Calculated properties

Task: estimate the OFR2 result for Mo2Ag2CuAl3 (P4mm) (remark: doubtful: the average over energy may be far from the value at the Fermi level itself, and can even change the other way).
Answer: electronic DOS in a window of about ±0.4 eV centered on the Fermi energy 0.607 states/eV per atom

Q: What does TPSS give for A15 Nb3Pt?
A: The electronic DOS in a window of about ±0.4 eV centered on the Fermi energy is 1.106 states/eV per atom.

Task: estimate the HSE12 result for HfZrNi2Si4 (P4mm).
Answer: electronic DOS in a window of about ±0.4 eV centered on the Fermi energy 0.394 states/eV per atom

Q: What does HSE06 give for BaSrNi2Zn2Si2Ge2 (P2) (2 + 2 superlattice)?
A: The electronic DOS in a window of about ±0.4 eV centered on the Fermi energy is 0.348 states/eV per atom.

Q: What does PBEsol give for Ti4Co (I4/m)?
A: The electronic DOS in a window of about ±0.4 eV centered on the Fermi energy is 1.306 states/eV per atom.

Q: What does LAK give for Ca6Mg2CN (P4/mmm) (1 + 1 superlattice)?
A: The electronic DOS in a window of about ±0.4 eV centered on the Fermi energy is 0.809 states/eV per atom.

Task: estimate the LDA result for ordered Zn0.5Cd0.5S (P4/mmm) (1:1 superlattice).
Answer: electronic DOS in a window of about ±0.4 eV centered on the Fermi energy 0.251 states/eV per atom

Task: estimate the TM result for ZrCrV4C2 (C2/m) (2:2 superlattice).
Answer: electronic DOS in a window of about ±0.4 eV centered on the Fermi energy 0.683 states/eV per atom

Task: estimate the HSEsol result for TiCoGe (Pnma).
Answer: electronic DOS in a window of about ±0.4 eV centered on the Fermi energy 0.450 states/eV per atom

Q: What does r2SCAN-L give for BaCaHg2Ge2 (P-3m1) (1:1 superlattice)?
A: The electronic DOS in a window of about ±0.4 eV centered on the Fermi energy is 0.199 states/eV per atom.

Task: estimate the LDA result for Sr2CdSi (Amm2).
Answer: electronic DOS in a window of about ±0.4 eV centered on the Fermi energy 0.734 states/eV per atom

Task: estimate the PBEsol result for AgPtB (P-3m1) (4:4 superlattice).
Answer: electronic DOS in a window of about ±0.4 eV centered on the Fermi energy 0.388 states/eV per atom

Task: estimate the PBEsol result for W2Pd4CdAu (R-3m) (2:2 superlattice).
Answer: electronic DOS in a window of about ±0.4 eV centered on the Fermi energy 0.743 states/eV per atom

Task: estimate the M11-L result for LaYCd6 (P4/mmm) (1 + 1 superlattice).
Answer: electronic DOS in a window of about ±0.4 eV centered on the Fermi energy 0.327 states/eV per atom

Q: What does WC give for inverse Heusler Fe2NiGa?
A: The electronic DOS in a window of about ±0.4 eV centered on the Fermi energy is 0.679 states/eV per atom, the degree of spin polarisation around EF is -23.16 % and the maximum local spin moment is 2.573 μB.

Q: What does HSE06 give for Y2PtAl (Amm2)?
A: The electronic DOS in a window of about ±0.4 eV centered on the Fermi energy is 0.712 states/eV per atom.